First-principles data

At the RPBE//rev-vdW-DF2 level, Ti(CH3)Cl3* → Ti(CH2)Cl3* + H* on the Al-terminated Al3Ti(110) surface with 7.1 CH3/nm² preadsorbed (lateral cell area: 1.4 nm²) (remark: an adsorbed state may be short-lived; the layer has a lower arrangement that the search missed; the layer rearranges into a higher form than its reference, and a lower one may exist; the search may have missed a lower arrangement of the layer; the layer is metastable; a lower path may have been missed; the reactant is unbound in this method, so this means little) shows an activation energy (Ea) relative to the adsorbed reactant state of 3.39 eV.

At the r²SCAN+rVV10//rev-vdW-DF2 level, the reaction Rh(EtCp)(CO)2* → Rh(CO)2* + (EtCp)* on Rh(111) precovered with 10.2 H per nm² (1.57 nm² cell) (remark: the same calculation in rev-vdW-DF2 missed its lab check on clean surfaces' barriers; DFT didn't follow the whole path; the slab's lower magnetic state isn't used) shows an activation energy (Ea) relative to the adsorbed reactant state of 0.79 eV, a transition-state energy referenced to the vapor-phase reactant of -2.84 eV and a transition-state destabilization relative to the clean surface, both energies referenced to the gas (positive = less stable) of 0.83 eV.

According to r²SCAN+rVV10//rev-vdW-DF2, Si3H8(ads) → SiH3SiHSiH3(ads) + H(ads) on acac-precovered (1.9 nm⁻²) Ni/Si-terminated NiSi(111) (1.54 nm² cell, acac: acetylacetonate) (remark: the same calculation in rev-vdW-DF2 missed its lab check on clean surfaces' barriers; an adsorbed state may be short-lived; the top lies below the separated reactants or products) has an activation energy (Ea) relative to the adsorbed reactant state of -0.05 eV.

At the RPBE//rev-vdW-DF2 level, the reaction MoO2I2* → MoOI2* + O* on Mo(110) precovered with 5.3 I per nm² (1.12 nm² cell) (remark: the layer rearranges into a higher form than its reference, and a lower one may exist; the barrier may be too high, as the path starts above the reactants' lowest state) shows an activation energy (Ea) relative to the adsorbed reactant state of 1.01 eV.

According to r²SCAN+rVV10//rev-vdW-DF2, the reaction SiCl4* → SiCl3* + Cl* on Si-terminated tetragonal MoSi2(112) precovered with 6.5 Br per nm² (1.24 nm² cell) (remark: the same calculation in rev-vdW-DF2 missed its lab check on clean surfaces' barriers; the surface itself rearranges; the layer has a lower arrangement that the search missed; the layer rearranges into a higher form than its reference, and a lower one may exist) has an activation energy (Ea) relative to the adsorbed reactant state of 2.03 eV.

According to rev-vdW-DF2, the Ru(0001) surface step (CH3)3CNH2(a) → CH3C(CH2)(CH3)NH2(a) + H(a) (1.9 MeCp/nm² preadsorbed) (lateral cell area: 1.59 nm²) (remark: this method missed its lab check on clean surfaces' barriers) has an activation energy (Ea) relative to the adsorbed reactant state of 0.72 eV.

At the optB88-vdW//rev-vdW-DF2 level, the reaction TiCl4* → TiCl3* + Cl* on Si-terminated C54-TiSi2(111) precovered with 8.8 CH3 per nm² (1.36 nm² cell) (remark: the same calculation in rev-vdW-DF2 missed its lab check on clean surfaces' barriers; the surface itself rearranges; an adsorbed state may be short-lived; may include a further rebuilding of the surface) shows an activation energy (Ea) relative to the adsorbed reactant state of 1.65 eV.

According to RPBE//rev-vdW-DF2, the reaction Ru(Me-amd)2(CO)2* → Ru(CH3NC(CH3)NCH2)(Me-amd)(CO)2* + H* on Al-terminated RuAl(100) precovered with 13.6 H per nm² (1.61 nm² cell, Me-amd: N,N'-dimethylacetamidinate) has an activation energy (Ea) relative to the adsorbed reactant state of 1.42 eV and a transition-state energy referenced to the vapor-phase reactant of 0.51 eV.

At the rev-vdW-DF2 level, the reaction CH2CCHC* → CHCCHC* + H* on Ir(100) (remark: this method missed its lab check) shows an activation energy (Ea) relative to the adsorbed reactant state of 0.09 eV.

At the RPBE//rev-vdW-DF2 level, SiH3Cl* → SiH2Cl* + H* on the Si-terminated NbSi2(10-12) surface with 3.9 N(CH3)2/nm² preadsorbed (lateral cell area: 1.53 nm²) (remark: an adsorbed state may be short-lived; the layer rearranges into a higher form than its reference, and a lower one may exist; the reactant is unbound in this method, so this means little) shows an activation energy (Ea) relative to the adsorbed reactant state of 0.70 eV.

At the r²SCAN+rVV10//rev-vdW-DF2 level, the reaction CH2CH* → CH2C* + H* on Si/Ti-terminated Ti5Si3(0001) (remark: the same calculation in rev-vdW-DF2 missed its lab check; run without spin, with rev-vdW-DF2's change with spin added; the program warned about an electronic state) shows an activation energy (Ea) relative to the adsorbed reactant state of 0.83 eV.

At the RPBE//rev-vdW-DF2 level, the reaction Al(CH3CH(CH2)CH3)2(dmap)* → Al(CH3CH(CH2)CH3)2* + dmap* on Al/Cu-terminated θ-CuAl2(101) (dmap: 1-dimethylamino-2-propoxide) (remark: the surface itself rearranges; DFT didn't follow the whole path) shows an activation energy (Ea) relative to the adsorbed reactant state of 1.13 eV and a transition-state energy referenced to the vapor-phase reactant of 1.20 eV.

According to r²SCAN+rVV10//rev-vdW-DF2, the reaction Ta(NH3)I5* → Ta(NH2)(HI)I4* on N-terminated ε-TaN(10-11) (remark: the same calculation in rev-vdW-DF2 missed its lab check; the path may rise further; only an estimate, as no saddle converged; further bonds break past the saddle; the top lies below the separated reactants or products) has an activation energy (Ea) relative to the adsorbed reactant state of 0.81 eV.

According to optB88-vdW//rev-vdW-DF2, the reaction Hf(CH3O)(MeCp)2(CH3)(NH2)* → Hf(CH3O)(MeCp)2(CH3)(NH)* + H* on Hf/N-terminated HfN(100) (remark: the same calculation in rev-vdW-DF2 missed its lab check; DFT didn't follow the whole path) has an activation energy (Ea) relative to the adsorbed reactant state of 1.16 eV.

According to r²SCAN+rVV10//rev-vdW-DF2, Al(N,N'-diisopropylacetamidinate)I2* → AlI2* + N,N'-diisopropylacetamidinate* on Al-terminated Ni2Al3(10-11) (iPr-amd: N,N'-diisopropylacetamidinate) (remark: the same calculation in rev-vdW-DF2 missed its lab check; the barrier may be far too high, as the path may not begin at the reactant's lowest pose; only an estimate, as no saddle converged) has an activation energy (Ea) relative to the adsorbed reactant state of 1.28 eV and a transition-state energy referenced to the vapor-phase reactant of -0.87 eV.

At the RPBE//rev-vdW-DF2 level, Si3H8* ⟶ SiH3SiH2SiH2* + H* on a 5.1 nm⁻² F-precovered, Si-terminated PtSi(011) surface (b < a < c) (lateral cell area: 1.58 nm²) (remark: it may split as it lands; the reactant is unbound in this method, so this means little) shows an activation energy (Ea) relative to the adsorbed reactant state of 0.71 eV.